2H-ZnS / PBE0 / calculated band gap E_g: 4.04 eV; vs experiment: band gap = 3.91 eV (2H, 2 K, gap at Gamma)
Bi2SeTe2, ultrathin sheet / hybrid DFT (HSE06) / calculated band gap E_g: 1.54 eV
KLaCrO4 (I4mm, tetragonal) / DFT-PBE / calculated band gap E_g: 0.00 eV
ScAl5N6 (R3), +1% biaxial strain in the (11-20) plane / DFT (LDA) / calculated band gap E_g: 3.77 eV
MoWO6 (Amm2, orthorhombic), (001)-plane biaxial strain: +1.6%, cell clamped out of plane / HSE06@PBE / calculated band gap E_g: 2.90 eV
GeSiO4 (P321, trigonal) / revPBE / calculated band gap E_g: 3.99 eV
In3Ag5O4 (C2/m) / PBEsol+D3(BJ) / calculated band gap E_g: 0.00 eV
2H-SiC / rSCAN / calculated band gap E_g: 2.68 eV; vs experiment: band gap = 3.35 eV (2H, indirect)
Ba2InNbO6 (Amm2, orthorhombic), constrained to the Pb2InNbO6 lattice / DFT-PBE / calculated band gap E_g: 2.03 eV
willemite-II Si3N4 (I-43d, cubic) / HSE06@PBE / calculated band gap E_g: 5.56 eV; vs experiment: Si3N4 (amorphous): band gap = 5.0 eV (298 K)
HfVNb2Si4 (Pmmm, orthorhombic), 20 GPa / DFT-PBE / calculated band gap E_g: 0.00 eV
Ir2CoNi5Si8 (Pm, monoclinic), ε_[010] = +2%, uniaxial / DFT (LDA) / calculated band gap E_g: 0.00 eV
Ge2ZrSnO6 (R3m, rhombohedral) / DFT (LDA) / calculated band gap E_g: 2.28 eV
Ta3Mo (P2/m, monoclinic), constrained to the W3Mo lattice / DFT-PBEsol / calculated band gap E_g: 0.00 eV
InSe (I4/mcm, tetragonal), constrained to the InTe lattice / DFT-PBEsol (remark: doubtful: the gap is so narrow that the bands may be crossed or inverted) / calculated band gap E_g: 0.14 eV; vs experiment: unstrained InSe (rhombohedral, R3m): band gap = 1.32 eV (indirect)
Nb3Te4 (P63/m, hexagonal), +1.5% isotropic strain within the (0001) plane / DFT-PBEsol / calculated band gap E_g: 0.00 eV; vs experiment: unstrained Nb3Te4 (Nb3Te4 type, P63/m): band gap = 0 eV (a metal, no gap)
chalcopyrite CuAlSe2 / RPBE / calculated band gap E_g: 0.81 eV; vs experiment: band gap = 2.67 eV (chalcopyrite, 298 K)
Sr3Hf2SnO9 (P-3m1) / HSE06@PBE / calculated band gap E_g: 6.07 eV
cubic SrSnO3 (Pm-3m), at 7.5 GPa / DFT-PBE / calculated band gap E_g: 1.56 eV; vs experiment: SrSnO3 (perovskite, Pnma) at ambient pressure: optical gap = 4.06 eV
SnSi4C5 (Cm, monoclinic) / optB88-vdW / calculated band gap E_g: 1.17 eV
YRe2SiC (Cmcm) / revPBE / calculated band gap E_g: 0.00 eV
anatase TiO2 (I41/amd, tetragonal) / DFT-PBE / calculated band gap E_g: 2.16 eV; vs experiment: band gap = 3.2 eV (anatase, bulk value)
InPO3 (R3m, rhombohedral), ε_[11-20] = -1.5%, uniaxial / HSE06@PBE / calculated band gap E_g: 1.97 eV
SnHfO2S (P4/mmm, tetragonal), 6 GPa / HSE06@PBE / calculated band gap E_g: 1.12 eV